## hexagonal NbScN2I2 in P-6m2, hexagonal, -1.5% [0001] uniaxial strain
PBE+D3(BJ) results
a: 3.553 Å
lattice parameter c: 10.52 Å
density ρ: 6.058 g/cm³
average nearest-neighbour interatomic distance: 2.273 Å
shortest I–X distance (X in the first shell): 2.844 Å
largest I–ligand distance in the first coordination shell: 2.844 Å

## monoclinic Co4TmBaO7 in Cc, monoclinic
PBE+U results
a: 6.314 Å
unit-cell parameter b: 10.89 Å
lattice parameter c: 10.32 Å
β angle of the conventional unit cell: 90.90 deg

## W2MoO9 in P-3m1, +2% biaxial strain in the (0001) plane
DFT-PBE results
a: 5.524 Å
lattice parameter c: 6.481 Å
density ρ: 5.891 g/cm³
average nearest-neighbour interatomic distance: 1.924 Å
shortest W–X distance (X in the first shell): 1.928 Å
largest W–ligand distance in the first coordination shell: 1.928 Å

## trigonal Pt5Rh2Ru7 in P3m1, trigonal
DFT-PBEsol results
a: 2.713 Å
lattice parameter c: 30.73 Å
density ρ: 16.00 g/cm³
average nearest-neighbour interatomic distance: 2.630 Å
shortest Pt–X distance (X in the first shell): 2.713 Å
largest Pt–ligand distance in the first coordination shell: 2.856 Å